DFT results

- a free-standing (11-20) film of 4 cation layers cut from α (corundum, R-3c) Ga2O3, indexed on a 5.0 × 5.0 × 13.4 Å cell, bare: r²SCAN+rVV10 (remark: not checked against measurements) size of the vacuum-level shift from one face to the other 0.00 eV
- a free-standing (110) film of 10 cation layers cut from rock salt (Fm-3m) ZnO, 2×2 cell, with 3 HF taken up on each face per 51 Å² cell: PBEsol on r²SCAN+rVV10 geometries (remark: not checked against measurements; sensitive to the arrangement of H) size of the vacuum-level shift from one face to the other 0.00 eV
- unsupported 10-cation-layer slab model of the rutile (P42/mnm) GeO2 (001) surface, 2 by 2 cell, each surface having taken up 4 HF for every 78 Å²: PBEsol on r²SCAN+rVV10 geometries (remark: not checked against measurements; sensitive to the arrangement of H) size of the vacuum-level shift from one face to the other 0.00 eV
- unsupported 8-cation-layer Hf0.5Zr0.5O2 (011) slab cleaved from the monoclinic P21/c phase, Hf/Zr alternating plane by plane, after adsorption of 3 HCl per side per 38 Å² cell: r²SCAN on r²SCAN+rVV10 geometries (remark: not checked against measurements; some molecules are loosely bound and turn easily; sensitive to the arrangement of H) size of the vacuum-level shift from one face to the other 0.79 eV